First-principles data

With PBEsol, we obtain for V3Ag (Cmmm) a K0 of 175 GPa.

With r2SCAN, we obtain for ordered Mg0.4Zn0.6Te (I-4m2) (+0.75% [110] uniaxial strain) (remark: without LO-TO splitting) a highest optical phonon frequency at Γ of 302 cm-1.

With r2SCAN0, we obtain for Cs2Ni2CoS4 (Fmmm) a calculated band gap of 3.33 eV.

With HSE06, we obtain for Cd2MgAsClI2 (Pm) (lattice parameters set to MgZn2AsClI2 values) a lowest q = 0 optical phonon frequency ν_opt (minus sign if imaginary) of 21.42 cm-1.

Calculations on InAu6 (P4/mmm) (lattice parameters set to Au6Ag values) with PBEsol yield a calculated band gap of 0.00 eV.

With HSE06, we obtain for Mn3PtB2 (Fmm2) a calculated band gap of 0.00 eV.

With PBEsol, we obtain for ordered Na1.5Rb0.5AgBi (Pm) a calculated Eg^dir of 0.517 eV.

Calculations on CuCo2W (I4/mmm) with r2SCAN+rVV10 yield an electronic density of states near the Fermi level (within about 0.2 eV) of 0.514 states/eV per atom and a mean magnitude of the group velocity on the Fermi surface of 4.186 10⁵ m/s.

Calculations on K4GaBr5 (I4) (+3% biaxial strain in the (001) plane) with r2SCAN yield a perpendicular strain ε⊥ along the (001) normal of -0.704 %.

With r2SCAN, we obtain for Heusler GaFe2Mn (remark: not the ground state) a net magnetization of 1.95 μB per atom.

With optB88-vdW, we obtain for Mg3SnO4 (P-4m2) (remark: without LO-TO splitting) a highest optical phonon frequency at Γ of 588 cm-1.

With PBEsol, we obtain for NbMoSi (Fmmm) a formation enthalpy of -0.48 eV/atom.